Formula  Space group  Case  Functional  Remark  Result
CoNi2Cu3Zn3Al3  Cmm2  -  PBEsol  -  density of states within about 0.4 eV of the Fermi level 0.441 states/eV per atom; shear modulus (Hill average) 45.95 GPa; Young's modulus (Hill average) 125.2 GPa; highest zone-centre vibration of the computed cell 348.6 cm⁻¹; energy of mixing from NiCuZnAl and CoCuZnAl in the P4mm structure 7.248 meV/atom; Poisson's ratio (Hill average) 0.362
Co4PtNi  P6/mmm  -  PBEsol  -  transverse speed of sound in a polycrystal 2.706 km/s; elastic Debye temperature 401.7 K
Cs<sub>6</sub>OSe<sub>2</sub>  P-3m1, no. 164  -  PBEsol  -  volume 36.7 Å³/atom
Ta3TiC2  P-3m1  -  optB88-vdW  -  density of states within about 0.4 eV of the Fermi level 0.588 states/eV per atom
Cr2W  Fmmm  -  WC  -  density of states within about 0.4 eV of the Fermi level 0.735 states/eV per atom
TaCu<sub>5</sub>Al<sub>4</sub>  P4/mmm, no. 123  -  HSE06  without LO-TO splitting  highest zone-center phonon 296 cm-1
Zn3SSeTe  Cm, #8  -  r2SCAN  -  volume 23.4 Å³/atom
MoWAl  Fmm2  on the lattice of TiWAl  r2SCAN  -  electron-phonon coupling constant λ 0.955; electrons' mean free path at 300 K 2.983 nm
ordered Ca<sub>2</sub>NCl<sub>0.5</sub>I<sub>0.5</sub>  R-3m, no. 166  -  PBEsol  -  calculated band gap 2.12 eV
GeSn<sub>6</sub>C  P3m1, no. 156  +2.4% isotropic strain within the (0001) plane  PBEsol  -  lowest optical phonon at the zone centre (negative if imaginary) 24.91 cm⁻¹
Cd3BAsO3  P63/mmc  -  SevenNet-l3i5 (machine-learned potential)  -  formation energy -1.05 eV/atom
GaAl<sub>5</sub>As<sub>6</sub>  Pmm2, no. 25  -  PET-OMAD-S (machine-learned potential)  -  elastic Debye temperature 354.3 K